Calculated properties

compound  space group  system  functional  result
trigonal H₂Cd₂O₃  No. 164  -  rev-vdW-DF2  elastic tensor component C33 76.18 GPa; elastic tensor component C44 7.05 GPa; ν (Hill average) 0.355
tetragonal PdWZr₆  No. 139  in the unit cell of Nb₆WPd  PBEsol  elastic tensor component C33 239.5 GPa; elastic tensor component C44 69.02 GPa; ν (Hill average) 0.420; polycrystalline longitudinal sound velocity 4.936 km s⁻¹; polycrystalline transverse sound velocity 1.831 km s⁻¹; Debye temperature from elastic constants 240.9 K
tetragonal CdCoRuV  No. 99  -  r2SCAN  elastic tensor component C33 200.9 GPa; elastic tensor component C44 87.06 GPa; ν (Hill average) 0.316; polycrystalline longitudinal sound velocity 5.423 km s⁻¹; polycrystalline transverse sound velocity 2.812 km s⁻¹; Debye temperature from elastic constants 388.9 K
hexagonal PbV₄C₂As  No. 187  in the unit cell of V₄GaC₂As  PBEsol  elastic tensor component C33 411.2 GPa; elastic tensor component C44 150.3 GPa; ν (Hill average) 0.293; polycrystalline longitudinal sound velocity 6.960 km s⁻¹; polycrystalline transverse sound velocity 3.764 km s⁻¹; Debye temperature from elastic constants 552.8 K
RuTi3Al4  P4/mmm  -  PBEsol  elastic tensor component C33 153.4 GPa; elastic tensor component C44 116.3 GPa; ν (Hill average) 0.321; polycrystalline longitudinal sound velocity 6.652 km s⁻¹; polycrystalline transverse sound velocity 3.414 km s⁻¹; Debye temperature from elastic constants 460.1 K
tetragonal PdOsHf₂P₂  No. 115  -  PBEsol  elastic tensor component C33 214.4 GPa; elastic tensor component C44 64.09 GPa; ν (Hill average) 0.364; polycrystalline longitudinal sound velocity 4.643 km s⁻¹; polycrystalline transverse sound velocity 2.144 km s⁻¹; Debye temperature from elastic constants 276.8 K
tetragonal AuMgCaSi₂  No. 119  -  r2SCAN  elastic tensor component C33 174.7 GPa; elastic tensor component C44 58.00 GPa; ν (Hill average) 0.238; polycrystalline longitudinal sound velocity 5.213 km s⁻¹; polycrystalline transverse sound velocity 3.057 km s⁻¹; Debye temperature from elastic constants 376.4 K
rhombohedral SnSc₂CdO₆  No. 146  in the unit cell of MgSc₂SnO₆  r2SCAN  elastic tensor component C33 275.1 GPa; elastic tensor component C44 74.81 GPa; ν (Hill average) 0.360; polycrystalline longitudinal sound velocity 7.378 km s⁻¹; polycrystalline transverse sound velocity 3.448 km s⁻¹; Debye temperature from elastic constants 511.4 K
Mg2CoAl  P63/mmc  on the lattice of Mg2PtAl  HSE06  elastic tensor component C33 60.29 GPa; elastic tensor component C44 34.43 GPa; ν (Hill average) 0.306; polycrystalline longitudinal sound velocity 5.292 km s⁻¹; polycrystalline transverse sound velocity 2.799 km s⁻¹; Debye temperature from elastic constants 357.4 K
Y2TeS  P63/mmc  -  HSE03  elastic tensor component C33 138.2 GPa; elastic tensor component C44 69.07 GPa; ν (Hill average) 0.257; polycrystalline longitudinal sound velocity 5.004 km s⁻¹; polycrystalline transverse sound velocity 2.861 km s⁻¹; Debye temperature from elastic constants 325.4 K
tetragonal WTi₂B₂  No. 127  -  PBEsol  elastic tensor component C33 421.1 GPa; elastic tensor component C44 188.3 GPa; ν (Hill average) 0.206; polycrystalline longitudinal sound velocity 7.377 km s⁻¹; polycrystalline transverse sound velocity 4.489 km s⁻¹; Debye temperature from elastic constants 658.5 K
Cs2LiRhF6  P-3m1  -  LDA+U  elastic tensor component C33 86.78 GPa; elastic tensor component C44 9.99 GPa; ν (Hill average) 0.326; polycrystalline longitudinal sound velocity 3.467 km s⁻¹; polycrystalline transverse sound velocity 1.762 km s⁻¹; Debye temperature from elastic constants 236.2 K